Calculated properties

In2Si2P3Br3, Cd dopant on an In site in a sheet, with 25% cadmium by HLE16 (remark: doubtful) → work function Φ 7.03 eV
Pt2Au, (0001) film, about 14 Å thick ({111} on the underlying cubic axes), with Ni for the outermost Pt by HLE17 → work function Φ 5.18 eV
Ti3MoC3(001) surface (Cmcm), slab thickness = 6.4 Å by DFT-PBEsol → work function Φ 4.14 eV
Sc2SiSe(110) surface (Cmcm), slab thickness = 7.6 Å by r²SCAN+SOC → work function Φ 2.68 eV
Ti3Cu2 (I4/mmm), (110) surface, 6.5 Å film by DFT-PBEsol → work function Φ 4.37 eV
UBi2 (P4/nmm), (100) surface, 4.4 Å film by DFT (LDA) (remark: not the ground state) → work function Φ 4.70 eV
MnP-type PdGe(110) surface (Pnma), slab thickness = 4.5 Å by DFT-PBEsol → work function Φ 4.78 eV
TaV2Ge6(001) surface (C222), slab thickness = 6.6 Å by hybrid DFT (HSE06) → work function Φ 4.34 eV
SrNi4Sn2, (101) film, about 8 Å thick, with Pd for the outermost Ni by hybrid DFT (HSE06) → work function Φ 3.66 eV
V2GeO6(100) surface (C2/m), slab thickness = 6.9 Å by DFT-PBEsol → work function Φ 5.57 eV
RhGa4(101) surface (P-421c), slab thickness = 7.9 Å by hybrid DFT (HSE06) → work function Φ 3.88 eV
In3Se2(10-11) surface (R-3m), slab thickness = 7.0 Å by DFT (r2SCAN) → work function Φ 4.62 eV
La2YNi (Pnma), (100) surface, 10.4 Å film by DFT-PBEsol → work function Φ 2.95 eV
In4Bi(001) surface (C2/m), slab thickness = 11.0 Å by hybrid DFT (HSE06) → work function Φ 3.93 eV
PtSeTe (P3m1), (11-20) surface, 5.9 Å film by DFT-PBEsol → work function Φ 5.13 eV
Hf3Si, (100)-cut slab, roughly 11 Å in thickness, outermost Hf sites occupied by Ti by hybrid DFT (HSE06) → work function Φ 3.83 eV
HfNiGe(10-10) surface (P63mc), slab thickness = 3.5 Å by BEEF-vdW → work function Φ 4.82 eV
Pt7Sn3 (C2/m), (100) surface, 7.6 Å film by N12 → work function Φ 4.24 eV
Ti3Pd2(101) surface (P4/mmm), slab thickness = 11.2 Å by rMS-RPBEl (remark: doubtful) → work function Φ 3.92 eV
In3Te(110) surface (P4/mmm), slab thickness = 13.9 Å by DFT (r2SCAN) → work function Φ 4.09 eV
Mg5Pt2(001) surface (C2/c), slab thickness = 3.7 Å by hybrid DFT (HSE06) → work function Φ 2.81 eV
Y3NiAl3Ge2 (P-62m), (10-10) surface, 11.9 Å film by optB86b-vdW → work function Φ 3.24 eV
TiPo(11-20) surface (P63/mmc), slab thickness = 3.7 Å by hybrid DFT (HSE06) → work function Φ 3.75 eV
ScNbN2(11-20) surface (P63/mmc), slab thickness = 4.6 Å by mBEEF → work function Φ 3.32 eV